Calculated properties

DFT (r2SCAN) predicts that Zr2NbVSi2 (P-4m2) has a modulus of rigidity (G) of 72 GPa and a tensile modulus of 188 GPa.

hybrid DFT (HSE06) predicts that IrAl5Ga2O12 (P-1) has a volume per atom of 10 A^3/atom.

r²SCAN+rVV10 predicts that the (001) surface of Y5Ag2Sb (I4/mcm) has a workfunction of 3.7 eV.

DFT (r2SCAN) predicts that the (10-11) surface of MgZn2As2 (P-3m1) has an E_vac − E_VBM of 4.3 eV.

DFT (r2SCAN) predicts that Mo3Sb (Pm-3n) has an E_form of 0.1 eV/atom.

DFT (r2SCAN) predicts that HfSc2N3 (P-3m1) has a volume per atom of 11 A^3/atom.

DFT (r2SCAN) gives IrAcSe3 (Pnma) an E_form of -1.3 eV/atom.

the study of adsorption in BEEF-vdW (on RPBE's structures) gives a (101)-oriented Ti5C4N surface (C2/m) a BEEF-vdW ensemble spread of the H* binding energy of 0.11 eV.

DFT (r2SCAN) gives Pb2Sc4GeO12 (P-1) (no spin) a calculated density of 6.46 g cm⁻³.

DFT (r2SCAN) predicts that Ti2Si (P63/mmc) has a calculated density of 4.58 g cm⁻³, an energy relative to competing phases of 57 meV atom⁻¹, a cohesive energy of 5.34 eV/atom and a DOS(EF) of 0.11 per eV per atom.

DFT (r2SCAN) gives a (310)-oriented MoZr4Ge3 surface (I4/mcm) a surface energy γ of 2.0 J/m2.

DFT (r2SCAN) predicts that the (21-30) surface of Ti2TaO2N (P-6m2) (remark: perhaps lowered by a distortion) has a surface energy γ of 2.1 J/m2.

r²SCAN+U predicts that Ca2MnWO6 (P21/c) has a net spin moment of 0.0 Bohr magnetons per atom.

DFT (r2SCAN) gives W2HfC2 (R-3m) a modulus of rigidity (G) of 160 GPa and a tensile modulus of 409 GPa.

r²SCAN+rVV10 predicts that ordered In0.75Al0.25Sb0.5As0.5 (C2) has a bulk elastic modulus of 56 GPa.

the study of a defect (r²SCAN, against HSE06's band edges) gives a Be-for-Al substitution (Be_{Al}) in SnAlAgSe4 (I-4) a defect formation energy (DFE) with EF at the center of the band gap, under defect-favoring growth conditions of 0.40 eV.

DFT (PBEsol) predicts that SnPbHf5B8 (P3m1) has a computed band gap of 0.0 eV.

hybrid DFT (HSE06) gives Zn3B2N4 (R-3m) a computed minimum direct energy gap of 2.96 eV, a calculated density of 4.00 g cm⁻³ and an energy relative to competing phases of 275 meV atom⁻¹.

DFT (LDA) predicts that RuMgSi (P4/nmm) has a volume per atom of 16 A^3/atom.

DFT (r2SCAN) predicts that Ta8RbB2Te8 (Cm) has a volume per atom of 28 A^3/atom.

G0W0 with spin-orbit coupling predicts that Li2Sn2Te3 (R-3m) has a computed band gap of 1.0 eV.

DFT (r2SCAN) predicts that Nb2Ta2C3As2 (P63/mmc) has a calculated density of 9.93 g cm⁻³, a cohesive energy of 6.89 eV/atom and a DOS(EF) of 0.332 per eV per atom.

DFT (r2SCAN) predicts that OsNi3La4 (Pmm2) has an E_form of -0.2 eV/atom.

DFT (r2SCAN) predicts that Ga4Nb9C8 (R-3m) has a volume per atom of 13 A^3/atom.

r²SCAN+rVV10 predicts that Y2CsTe3 (P-6m2) has a calculated density of 5.40 g cm⁻³, an energy relative to competing phases of 17 meV atom⁻¹, a cohesive energy of 4.45 eV/atom and a DOS(EF) of 0.36 per eV per atom.

hybrid DFT (HSE06) predicts that Hf2Sc2O7 (C2221) (remark: without LO-TO splitting) has a maximum zone-center phonon frequency (no LO-TO splitting) of 852 1/cm.

DFT (r2SCAN) predicts that Cu4Ge (I4/m) has an E_form of 0.0 eV/atom.

DFT (r2SCAN) gives a (101)-oriented Al2Pd4BaSi2 surface (P4/mmm) a surface energy γ of 1.1 J/m2.

DFT (r2SCAN) gives MoLaSbO6 (P-1) a calculated density of 5.79 g cm⁻³, an energy relative to competing phases of 16 meV atom⁻¹ and a cohesive energy of 5.71 eV/atom.

r²SCAN+rVV10 predicts that Rh2SnAs (P21/c) has a calculated density of 9.94 g cm⁻³, an energy relative to competing phases of -66 meV atom⁻¹, a cohesive energy of 5.14 eV/atom and a DOS(EF) of 0.18 per eV per atom.

DFT (r2SCAN) predicts that zirconium (Zr) (I4/mcm) has a calculated density of 6.29 g cm⁻³, an energy relative to competing phases of 326 meV atom⁻¹, a cohesive energy of 5.36 eV/atom and a DOS(EF) of 1.25 per eV per atom. When Zr (hcp, P63/mmc) is measured, the density is 6.49 g/cm³ (298 K). When Zr (hexagonal, P63/mmc) is measured, the cohesive energy is 6.25 eV per atom.

r²SCAN+rVV10 gives ordered CdTe0.75Se0.25 (Pmm2) a bulk elastic modulus of 45 GPa.